Computed values

ScInO3 (R3c) by DFT-r2SCAN -> density 5.64 g/cm3, energy above the convex hull of competing phases 48 meV/atom, cohesive energy of the solid 5.80 eV per atom